Compound	Functional	Remark	Result
gas-phase reaction between SiBr4 and SiH2 yielding the insertion product SiH2BrSiBr3	PW6B95-D3(BJ)//ωB97X-D3(BJ)	-	ΔH of reaction at 298 K -246.0 kJ mol⁻¹
the gas-phase reaction As(OiPr)3 → As(OH)(OiPr)2 + propene	ωB97M(2)//PBE0-D3(BJ)	not checked against measurements	enthalpy change of the reaction at 298 K 64.3 kJ mol⁻¹